First-principles data

Cd<sub>3</sub>Zn<sub>2</sub>S<sub>3</sub>Se<sub>2</sub> in R3m, no. 160, ε_[1-100] = -4.5%, uniaxial | Stillinger-Weber (force field) | strain energy 15.42 meV/atom | σ (uniaxial, tension positive) -4.403 GPa
MnRuAs in P-62m, no. 189, ε<sub>biax</sub> = +3% in the (0001) plane | SevenNet-l3i5 (machine-learned potential) | strain energy 15.55 meV/atom | mean in-plane stress σ<sub>∥</sub> (positive = tensile) 5.673 GPa
Sn<sub>2</sub>NbTiO<sub>6</sub> in I4mm, no. 107, (001) in-plane biaxial strain of +3%, no out-of-plane cell relaxation | PET-MAD-S 1.6 (machine-learned potential) | strain energy 18.93 meV/atom | mean in-plane stress σ<sub>∥</sub> (positive = tensile) 7.100 GPa
Ru<sub>5</sub>Rh in C2/m, no. 12, ε<sub>biax</sub> = +2.4% in the (001) plane | PET-OMat-S (machine-learned potential) | strain energy 30.13 meV/atom | mean in-plane stress σ<sub>∥</sub> (positive = tensile) 13.75 GPa
SnSSe, 2D sheet, ε<sub>biax</sub> = +1.6% in plane | PET-MAD-S 1.6 (machine-learned potential) | strain energy 5.791 meV/atom | mean normal membrane stress (tension positive) 1.377 N/m
CoPd<sub>2</sub>Ni in P4/mmm, no. 123, ε<sub>biax</sub> = +1.5% in the (110) plane | MACE-MPA-0 (machine-learned potential) | strain energy 5.766 meV/atom | mean in-plane stress σ<sub>∥</sub> (positive = tensile) 4.471 GPa
SrTiO<sub>3</sub> in R3m, no. 160, (11-20) in-plane biaxial strain of +2.25%, no out-of-plane cell relaxation | rigid-ion Morse (force field) (remark: doubtful) | strain energy 14.70 meV/atom | mean in-plane stress σ<sub>∥</sub> (positive = tensile) 8.205 GPa
Sn<sub>2</sub>GeSi<sub>3</sub>N<sub>8</sub> in Pm, no. 6, +0.75% [010]/[100] shear strain | PBE | strain energy 0.108 meV/atom | shearing stress (τ) 0.339 GPa